Computed values

Q: What does PBE+D3(BJ) give for a 2D sheet of TaSnSe4 (P2/m) (2 layers)?
A: The density of states within about 0.2 eV of the Fermi level is 0.399 states/eV per atom.

Task: estimate the r²SCAN result for the (110) surface of thortveitite-type Mn2V2O7 (5.1 Å film).
Answer: largest spin moment on one atom 4.443 μB

Q: What does PBE give for the (100) surface of LaTaO4 (I-4m2) (8.0 Å film)?
A: The ionization energy is 5.77 eV.

Q: What does SCAN give for Pd substituting for Ni in TiNiSi2 (P4/mmm) (25% Pd)?
A: The density of states within about 0.4 eV of the Fermi level is 0.444 states/eV per atom.

Q: What does PBE+D3(BJ) give for YZrCl2 (R3m) (remark: without LO-TO splitting)?
A: The highest zone-center phonon frequency is 303 cm-1.

Task: estimate the PBEsol result for Ti2SiGe (Cmmm).
Answer: density of states within about 0.4 eV of the Fermi level 0.627 states/eV per atom

Q: What does WC give for NbMnSi (P-62m)?
A: The density of states within about 0.4 eV of the Fermi level is 0.739 states/eV per atom, the spin polarisation near the Fermi level is 19.81 % and the largest spin moment on one atom is 0.665 μB.

Task: estimate the WC result for the (010) surface of TaNb2P3 (Cc) (21.1 Å film).
Answer: work function 3.88 eV

Q: What does PBEsol give for Ta2GaC MAX phase (P63/mmc)?
A: The density of states within about 0.4 eV of the Fermi level is 0.346 states/eV per atom.

Task: estimate the PBE result for the (001) surface of LiInO2 (I4_1/amd) (9.5 Å film).
Answer: mean distance to the nearest neighbour 2.177 Å, distance between the film's outermost nuclei 7.227 Å and shortest distance between two atoms 2.162 Å

Q: What does r²SCAN give for AgAl (P-6m2)?
A: The density of states within about 0.4 eV of the Fermi level is 0.242 states/eV per atom.

Task: estimate the r²SCAN result for the neutral hydrogen interstitial (H_i) in CuAl2-type Zr2Ni (24-atom cell, Ni-rich) (remark: doubtful: it includes the strain energy of another functional's geometry).
Answer: formation energy -0.75 eV